CeB4 (P4/mbm) / BEEF-vdW / ΔE_f: -0.62 eV atom⁻¹